Calculated properties

Formula & Space group & Method & Result \\
\hline
monoclinic C$_{5}$H$_{6}$BrClN$_{4}$ & No. 15 & r²SCAN+rVV10 & ΔE(VB1–VB2) 0.00 eV \\
orthorhombic Ti$_{2}$MoGa$_{3}$ & No. 65 & DFT-r2SCAN & 3d orbital population per Ti atom (occupied states) 2.9; centre of gravity of the occupied Ti 3d states with respect to the Fermi energy -1.79 eV; 4d orbital population per Mo atom (occupied states) 5.4; centre of gravity of the occupied Mo 4d states with respect to the Fermi energy -2.25 eV; 4s orbital population per Ga atom (occupied states) 1.1; centre of gravity of the occupied Ga 4s states with respect to the Fermi energy -6.97 eV \\
orthorhombic Zr$_{2}$Rh$_{5}$Ir & No. 55 & DFT-r2SCAN & spectral reflectance R(λ) at 450 nm 55 %; spectral reflectance R(λ) at 550 nm 45 %; spectral reflectance R(λ) at 633 nm 64 %; spectral reflectance R(λ) at 650 nm 64 % \\
AuCd3 & P63cm & DFT-r2SCAN & E$_{form}$ -0.17 eV per atom \\
tetragonal CaMgB$_{12}$ & No. 123 & DFT-r2SCAN & density of states effective mass for electrons 0.53 m_0; effective density of states at the conduction band edge at 300 K 9.8e+18 cm^-3; energy separation to the next conduction band 1.47 eV; hole effective mass m$_{p}$* 0.31 m_0; m$_{h}$* (DOS) 1.0 m_0; valence band effective density of states N$_{v}$ at 300 K 2.7e+19 cm^-3 \\
monoclinic Hf$_{3}$Ni$_{2}$Pd$_{2}$As$_{4}$ & No. 6 & DFT-r2SCAN & N(E$_{F}$) with SOC 0.10 per eV per atom \\
monoclinic LiSrFeF$_{6}$ & No. 14 & DFT-HSE06 & calculated direct gap E$_{g}$^dir 5.38 eV \\
AuZn3 & Pmmn & DFT-r2SCAN & 5d orbital population per Au atom (occupied states) 9.8; centre of gravity of the occupied Au 5d states with respect to the Fermi energy -5.53 eV; 3d orbital population per Zn atom (occupied states) 10; centre of gravity of the occupied Zn 3d states with respect to the Fermi energy -8.02 eV \\
hexagonal Ba$_{2}$NiSi$_{3}$ & No. 189 & DFT-r2SCAN & density of states at the Fermi level 0.43 per eV per atom \\
Ti5C3As2 & R-3m & DFT-r2SCAN & calculated band gap 0.00 eV \\
VCrZn4 & F-43m & DFT-r2SCAN & CIE 1976 lightness 79; color coordinate a* -4; color parameter b* 1; CIELAB chroma C* 4 \\
rhombohedral FrAtBr$_{2}$ & No. 166 & r²SCAN+rVV10 & Fr-site V$_{zz}$ 8.50 ×10²¹ V/m²; (V$_{xx}$ − V$_{yy}$)/V$_{zz}$ at the Fr site 0.00; At-site V$_{zz}$ 368 ×10²¹ V/m²; (V$_{xx}$ − V$_{yy}$)/V$_{zz}$ at the At site 0.00; Br-site V$_{zz}$ 43.6 ×10²¹ V/m²; (V$_{xx}$ − V$_{yy}$)/V$_{zz}$ at the Br site 0.00 \\
tetragonal Mg$_{6}$RhAg & No. 139 & DFT-r2SCAN & abs. cross section per particle volume (small sphere in water, 400–700 nm) 14 μm²/μm³; abs. cross section per particle volume (small sphere in water, 700–1350 nm) 4.0 μm²/μm³ \\
monoclinic Sc$_{2}$Ir$_{2}$Ga$_{3}$ & No. 12 & DFT-r2SCAN & ε$_{1}$ at 633 nm 2.3; ε$_{2}$ at 633 nm 15 \\
monoclinic AuRhSe$_{4}$ & No. 10 & DFT-r2SCAN & spectral reflectance R(λ) at 450 nm 48 %; spectral reflectance R(λ) at 550 nm 49 %; spectral reflectance R(λ) at 633 nm 49 %; spectral reflectance R(λ) at 650 nm 50 % \\
tetragonal Ba$_{2}$CdAl$_{7}$ & No. 115 & DFT-r2SCAN & density of states at the Fermi level 0.25 per eV per atom \\